Computed values

Within r2SCAN with HSE06 band edges, a Sb substitutional on S (Sb_S) in hawleyite (CdS) (remark: a further charge may be stable; this method missed its lab check) is found to have a lowest stable charge state of -1 e.